Calculated properties

* AgZnInTe3 (I-42d), (106) surface: r²SCAN specific surface energy 0.32 J/m2